Computed values

Compound  Space group  Case  Theory  Remark  Maximum atom-resolved spin moment [μ_B]
rhombohedral bismuth vanadium chloride (BiVCl6)  R-3, #148  -  HSE06  -  1.878
BaMn2F6  P-31m  spins parallel  r2SCAN  -  4.263
orthorhombic yttrium indium ruthenium oxide (YInRu2O7)  Imma, #74  -  HSEsol  not the ground state  1.659
tetragonal gadolinium nickel aluminum phosphide (Gd2Ni7AlP3)  I-4m2, #119  -  PBE+U  -  6.880